{"formula": "Ca4Cl3FAt4", "sg": "I-42m", "xc": "SCAN+rVV10", "formation energy [eV per atom]": -2.39}